First-principles data

When the reaction SiH3I* → SiH3* + I* on Si-terminated NbSi2(10-12) is calculated with optB88-vdW//rev-vdW-DF2 (remark: not checked against measurements), the ΔEr (each adsorbed species calculated separately) is -1.35 eV.

When Te on N's site at the intrinsic stacking fault on (111) in GaN (F-43m) (charge +1) is calculated with PBEsol on r2SCAN geometries (remark: not checked against measurements), the dopant segregation energy at the site closest to the fault plane, taken from the side of the polar fault with the lower dopant energy, negative values meaning segregation is favored is 0.177 eV and the dopant segregation energy at the most favorable site near the fault, taken from the side of the polar fault with the lower dopant energy, negative values meaning segregation is favored is -0.060 eV.

When the reaction [C4H9S]* + HfCl4 → Cl* + [C4H9S]HfCl3 at a full inhibitor layer of butanethiol (bound by BuSH → C4H9S* + ½ H2; 5.7 per nm²) on clean Ru(0001) (supercell area 1.57 nm², p_gas = 10 Pa) is calculated with transition-state theory on optB88-vdW//r2SCAN+rVV10 (remark: not checked against measurements; from a constrained structure, not a true saddle; the separated products may be too high; the top may be a constrained point on the way into the layer; with estimated vibrations), the log10(net TOF / s⁻¹) at 150 °C, without competing reactions is -23.7, the log10(net TOF / s⁻¹) at 250 °C, without competing reactions is -19.2 and the log10(net TOF / s⁻¹) at 350 °C, without competing reactions is -16.0.

We ran RPBE//rev-vdW-DF2 on the reaction Ir(EtCp)(cod)* + O* → Ir(cyclo[C(CHCH3)CHCHCHCH])(cod)* + OH* on Ir(111) precovered with 5.0 O per nm² (1.61 nm² cell, cod: 1,5-cyclooctadiene) and found that its ΔE‡ from the separately adsorbed reactants is 1.34 eV.

When Li on Hf's site in HfN (Fm-3m) (rich limits set by the pure elements or spontaneous vacancies, ignoring other compounds) is calculated with DFT (r2SCAN) (remark: not checked against measurements), the E_sol(Li), Hf-rich, μ_Li = E_bulk(Li) is -0.38 eV and the E_sol(Li), N-rich, μ_Li = E_bulk(Li) is -1.26 eV.

We ran r2SCAN+rVV10 on Mg-substituted wurtzite ZnO (16.7% cation-site substitution) ((0001) film, -3% epitaxial strain, one Zn40Mg8O48 SQS supercell) (remark: this method missed its lab check) and found that its high-frequency relative permittivity ε∞ perpendicular to c is 3.94 and its high-frequency relative permittivity ε∞ along c is 4.13.

When an O vacancy with 2 added F near the a-SiO2/a-InGaZnO4 interface (model 2) (in the amorphous SiO2, 1.7 Å away from interface 1) is calculated with DFT (r2SCAN) (remark: one site in one model; includes a wider rearrangement of the stack; not checked against measurements), the binding energy relative to 2 separated F interstitials 5.4 Å deep in amorphous SiO2 (positive for binding), with the Fermi level at the a-InGaZnO4 VBM is 5.94 eV and the E_bind (>0 if bound) with respect to 2 separate F_i at 5.4 Å inside a-SiO2, EF at the a-InGaZnO4 mid-gap is 7.45 eV.

We ran r2SCAN on r2SCAN+rVV10 geometries on a Si atom (in C3H9Si; bonded to 3 C, and to Pt of the surface) of reacted SiMe3Cl (split into C3H9Si (on Pt) and Cl (on Pt)) on clean Pt(111) (adsorbate coverage of 0.94 per nm²) (remark: other products may be lower) and found that its Bader effective charge of silicon in the ground state is 2.65 e, its net Bader charge of the core-ionized silicon atom, core-hole charge included is 1.55 e and its Bader electron gain ΔN of the adsorbate in response to core ionization (overestimates the transferred charge) is 1.03.

We ran transition-state theory on rev-vdW-DF2//r2SCAN+rVV10 on the reaction [C2H5S]* + Hf(NMe2)4 → NMe2* + [C2H5S]Hf(NMe2)3 (Hf(NMe2)4 = tetrakis(dimethylamido)hafnium) at a full inhibitor layer of ethanethiol (bound by EtSH + OH* → C2H5S* + H2O; 3.3 per nm²), less one molecule per cell, on a-HfO2 (6.7 OH/nm²) (supercell area 1.19 nm², p_gas = 10 Pa) (remark: not checked against measurements; an unconfirmed saddle; in the adsorbed product the ligand only bridges to the surface; one patch of a glass that a learned potential made; the separated products may be too high; with estimated vibrations) and found that its log10(net TOF / s⁻¹) at 150 °C, without competing reactions is -5.3, its log10(net TOF / s⁻¹) at 250 °C, without competing reactions is -5.8 and its log10(net TOF / s⁻¹) at 350 °C, without competing reactions is -6.1.

When Ti6Si2B (P-62m) (structure optimized with r2SCAN) is calculated with hybrid DFT (HSE06), the Sharvin conductance per unit area through the (0001) plane is 0.715 ×10¹⁵ S/m², the Sharvin conductance per unit area through the (10-10) plane is 0.230 ×10¹⁵ S/m², the Sharvin conductance per unit area through the (11-20) plane is 0.239 ×10¹⁵ S/m² and the Sharvin conductance per unit area through the (10-11) plane is 0.627 ×10¹⁵ S/m².

When the isolated neutral Be–C diatomic system (most stable electronic state found) is calculated with scalar-relativistic r2SCAN, the energy spacing of the two most stable electronic configurations identified at an interatomic distance of 1 Å is 0.15 eV, the energy spacing of the two most stable electronic configurations identified at an interatomic distance of 1.1 Å is 0.53 eV, the energy spacing of the two most stable electronic configurations identified at an interatomic distance of 1.2 Å is 0.04 eV, the energy spacing of the two most stable electronic configurations identified at an interatomic distance of 1.3 Å is 0.39 eV and the energy spacing of the two most stable electronic configurations identified at an interatomic distance of 1.4 Å is 0.61 eV.

We ran HSE06 on r2SCAN geometries on C (Fd-3m) (under a constant hydrostatic pressure of 8 GPa, in tension along [100], other stresses relaxed, stress and strain counted from the hydrostatic state) (remark: not checked against measurements) and found that its tensile σ_ideal (estimated at r2SCAN ε_peak) is 244.9 GPa.

We ran r2SCAN+rVV10 on a Cl atom (bonded to B; accepting an H bond from O; one of 3 alike) of intact adsorbed BCl3 on a-Al2O3 (7.2 OH/nm²) (adsorbate coverage of 0.90 per nm²) (remark: one small patch, and a learned potential made the glass; the surface is metastable, as it has a lower form; a bond of the surface opens) and found that its interatomic distance between bonded Cl and B atoms is 1.85 Å, its H-to-acceptor distance in the hydrogen bond received from oxygen is 2.43 Å and its perpendicular height above the outermost heavy atom of the adsorbate-free substrate is 1.6 Å.

When hydrogen-occupied oxygen vacancy (one H) in a-In-Ga-Zn-O, metal atomic ratio In:Ga:Zn = 1:1:2 is calculated with DFT (r2SCAN) (remark: a learned potential made the glass; not checked against measurements; the RPA puts such levels lower in energy; some of its traps are shallow in r2SCAN, and may ionise in a larger cell), the standard deviation over sites of the Fermi level at which charge states +1 and -1 have equal formation energy is 0.24 eV and the σ[ε(+1/-1)] over sites, any downhill hops included for each charge state is 0.27 eV.

We ran LAK on r2SCAN geometries on an O atom (bonded to 3 In; 2.68 Å from the defect) at an O vacancy holding one H (charge +1; as H on metal; the missing O was bonded to 4 In; nearest metals In at 2.2 Å, In at 2.3 Å, In at 2.4 Å, In at 2.5 Å and In at 3.7 Å) in amorphous InGaO_x (In/Ga = 1/1) (remark: such values missed their lab check; a learned potential made the glass) and found that its ¹⁷O quadrupolar coupling constant C_Q is 4.13 MHz.

We ran r2SCAN+rVV10 on rutile TiO2 with 2 Er for Ti and 1 O vacancy in 8 formula units (lowest arrangement found, stress-free, space group Imm2) (remark: not checked against measurements; 4f levels left out) and found that its calculated band gap is 2.9 eV.

When the reaction O-H* + Ru(tmm)(CO)3 → O-Ru(CO)3(tmm·H)* (Ru(tmm)(CO)3 = tricarbonyl(trimethylenemethane)ruthenium) at a full inhibitor layer of aniline (bound by aniline + OH* → C6H6N* + H2O; 2.3 per nm²) on hydroxylated monoclinic ZrO2(-111), with 4.5 bridging OH per nm² (1.33 nm² cell) is calculated with HSE06-D3(BJ)//r2SCAN+rVV10 (remark: not checked against measurements; from a constrained structure, not a true saddle; the true top may be higher), the transition-state energy referenced to the reactants at infinite separation is 0.90 eV, the Ea from the adsorbed state is 1.80 eV and the change in transition-state energy due to the inhibitor (inhibited − uninhibited, most favorable site on each) is 0.71 eV.

When the reaction Al(N(CH3)2)(Me-amd)* → Al(Me-amd)* + N(CH3)2* on Al/Ni-terminated NiAl(110) (Me-amd: N,N'-dimethylacetamidinate) is calculated with rev-vdW-DF2 (remark: this method missed its lab check), the barrier height from the adsorbed reactant to the transition state is 1.06 eV.

We ran HSE06 ΔSCF on an O atom (bonded to 2 Si at 1.64 Å with an angle of 143°; 4.1 Å from the defect's centre; 0.1 Å into the Si from the interface) at a Si dangling bond (backed by three Si) (charge -1; 0.2 Å into the Si from the interface) in a stack of HfSiO4/Si(001) (remark: atoms' shifts narrowly missed their lab check; one small model of the interface; includes this model's interface dipole) and found that its O 1s binding energy shift relative to the average inside the defect-free amorphous HfSiO4 is -0.79 eV.

We ran PBE0-D3(BJ)//ωB97X-D3(BJ) on the gas-phase dissociative electron attachment e⁻ + InH2Br → InHBr + H⁻ (remark: not checked against measurements) and found that its thermochemical threshold Eth(0 K) is 2.18 eV.

We ran ωB97M-V//ωB97X-D3(BJ) on the product-side complex on the gas-phase pathway from Si(OCH3)3(CH2CH2CH3) + SiF(OSiH3)3 to SiF(OCH3)2(CH2CH2CH3) + Si(OCH3)(OSiH3)3 (singlet; second reactant: a molecular model of a fluoride; surface modeled: silica) (remark: not checked against measurements) and found that its 298 K enthalpy referenced to the isolated reactants is -39.3 kJ mol⁻¹.

We ran hybrid DFT (HSE06) on oxygen vacancy near the SiO2/Si(110) interface (3.5 Å from interface 1 in a-SiO2, coordinated by 2 Si) (remark: one site in one model; not converged with the cell's size; this method missed its lab check) and found that its U_eff = E(q+1) + E(q−1) − 2E(q) at q = +1 is -1.13 eV.

When the gas-phase dissociation PtH⁺ → Pt⁺ + H is calculated with ωB97M-V//ωB97X-D3(BJ) (remark: not checked against measurements; includes a large, rough spin-orbit shift; spin-contaminated; the ion may have a lower form), the 0 K dissociation energy is 2.78 eV.

We ran RPBE on r2SCAN geometries on interstitially incorporated Sn in amorphous Ti42C17N41 (relaxed from the largest voids, site-averaged) (remark: the same calculation in r2SCAN missed its lab check; a learned potential made the glass; some hops end in hardly any well; the glass settled further at some sites; single hops understate the barrier to diffusion) and found that its activation energy of the lowest-barrier elementary jump is 1.35 eV and its dissolution energy at the saddle point of the lowest-barrier hop, relative to bulk Sn is 2.85 eV.

We ran ωB97M-V//ωB97X-D3(BJ) on gaseous PbI3 (name: lead triiodide) and found that its change in cation energy upon geometry optimization from the neutral structure (cation rearranges) is -1.11 eV and its ΔE for anion relaxation from the neutral equilibrium structure is -0.61 eV.

When the Langmuir–Hinshelwood step Si3H8* + Cl* → SiH3SiH2SiH2* + HCl* on the Si-terminated (10-11) plane of hexagonal-phase MoSi2 is calculated with harmonic transition-state theory on RPBE//rev-vdW-DF2 (remark: a lower path, on which other bonds change too, may exist), the log10 k_fwd (s⁻¹ per site, unit coverages) at 200 °C is -5.2, the log10 k_fwd (s⁻¹ per site, unit coverages) at 300 °C is -2.2 and the log10 k_fwd (s⁻¹ per site, unit coverages) at 400 °C is 0.0.

When the gas-phase reaction PEt3 + H2O → PEt2(OH) + C2H6 is calculated with transition-state theory on PBE0-D3(BJ) (remark: not checked against measurements; the barrier from the reactants' complex may be much higher), the log10 of the pseudo-first-order rate constant in s⁻¹ at 100 Pa of co-reactant and 200 °C is -30.2, the log10 of the pseudo-first-order rate constant in s⁻¹ at 100 Pa of co-reactant and 300 °C is -24.4 and the log10 of the pseudo-first-order rate constant in s⁻¹ at 100 Pa of co-reactant and 400 °C is -20.3.

When Rh cluster with 3 atoms on Ti(0001) (lowest-lying isomer found, unreacted with the support) is calculated with r2SCAN+rVV10 (remark: this method missed its lab check; the slab's magnetism may be an artefact), the Eb/n relative to isolated adatoms (positive = attractive) is 0.21 eV, the adatom detachment energy (one atom, final state an isolated adatom) is 0.29 eV, the E_form per atom (vs. bulk metal) is -0.73 eV and the binding energy per atom relative to free atoms (positive = bound) is 6.52 eV.

We ran DFT (r2SCAN) on an O atom (bonded to 3 Ga; 3.74 Å from the defect) at interstitial H (charge +1; as a hydroxyl; nearest metals Ga at 2.5 Å, Zn at 2.6 Å, Ga at 2.8 Å, Ga at 3.4 Å and Zn at 3.5 Å) in amorphous GaZnO_x (Ga/Zn = 5/1) (remark: not checked against measurements; a learned potential made the glass; includes a lasting rearrangement of the glass; without the cell's charged background, about 0.2 eV higher per unit of positive charge; with the core hole its sign may differ) and found that its initial-state O 1s core-level binding energy shift relative to the O average in the defect-free film is 0.66 eV and its initial-state O 1s core-level shift (CLS) from the same atom's binding energy in the pristine structure is 0.22 eV.

When a shorted capacitor of tetragonal (P4mm) PbTiO3 (001) between RuO2-ended SrRuO3(001) electrodes (25 cation planes thick, ending in PbO, cubic perovskite SrRuO3 strained to fit the film, abrupt single-domain model, planes counted from the interface that the polarization points away from) is calculated with r2SCAN+rVV10 (remark: not checked against measurements), the layer-averaged cation Bader charge (cation layer 13) is 1.43 e, the layer-averaged cation Bader charge (cation layer 14) is 2.30 e, the layer-averaged cation Bader charge (cation layer 15) is 1.43 e, the layer-averaged cation Bader charge (cation layer 16) is 2.30 e, the layer-averaged cation Bader charge (cation layer 17) is 1.43 e and the layer-averaged cation Bader charge (cation layer 18) is 2.30 e.

When the etch step (*Ge)2(*SiF)SiF + HF(g) → (*Ge)(*SiF)SiF2 + *GeH (HF breaking the Si-Ge back bond; Ge in place of two of the site's Si neighbours) on Si(100)-(2×1), with one F on each dimer atom (1.18 nm² cell) is calculated with r2SCAN+rVV10, the equilibrium length of the product's new Si-F bond is 1.59 Å and the equilibrium length of the product's new Ge-H bond is 1.54 Å.

We ran r2SCAN+rVV10 on rescaled PBEsol geometries on the NiSi2(1 1 0) surface (structure: fluorite (C1), reconstruction: none, vicinal to: (111), terrace termination: full Si-Ni-Si layer, edge termination: lowest in PBEsol energy at mid-range μ, least coordinated atom: Ni (CN 6), composition: stoichiometric) (remark: not checked against measurements) and found that its work function Φ is 4.7 eV.